When triclinic Tl₂Li₂STeSe₂ in P1 is calculated with HSE06, the Se–neighbour distance averaged over the 4 closest atoms is 2.622 Å. When monoclinic Y₂SeS₂ in C2/c is calculated with r2SCAN, the Se–neighbour distance averaged over the 4 closest atoms is 2.863 Å and the S–neighbour distance averaged over the 4 closest atoms is 2.736 Å.